compound  space group  case  functional  E_vac − E_VBM [eV]
KNOF2  Pnma  (100) surface, 3.4 Å film  DFT (PBEsol)  6.55